Calculated properties

Q: What does rMS-RPBEl give for Ir3 Rh1 (space group #139)?
A: The calculated energy band gap is 0.0 eV.

Q: What does LDA give for CsBiS2 (space group R3m)?
A: The minimum optical phonon frequency ω$_{min}$ at the Γ point (imaginary modes negative) is 49.14 cm-1.

Task: estimate the HSE06 result for Cd2 S3 Sn1 (space group #12) (C2/m ordering) (remark: doubtful: it includes the strain energy of another functional's geometry).
Answer: relative energy vs. Immm ordering -9.871 meV per atom

Task: estimate the PBEsol+SOC result for N1 Zr2 (space group #141).
Answer: formation energy per atom -1.4 eV/atom

Task: estimate the RPA@r²SCAN result for Ga3 V2 (space group #2).
Answer: formation energy per atom -0.2 eV/atom

Q: What does mBEEF give for In2 Mg5 Pd1 (space group #139) (-1% isotropic strain within the (001) plane) (remark: doubtful)?
A: The N(E) within ~0.2 eV of E$_{F}$ is 0.315 states/eV per atom.

Q: What does MS-PBEl give for Au1 Rh7 (space group #225)?
A: The atomic volume is 14 Å³/atom.

Task: estimate the r²SCAN result for Au1 Ga1 Se4 Zn2 (space group #121).
Answer: mass per unit volume 6.275 g cm⁻³, mean nearest-neighbour distance 2.453 Å, a-axis lattice constant 5.790 Å, c-axis length 11.26 Å and avg. NN distance at the Zn site (4 neighbors) 2.465 Å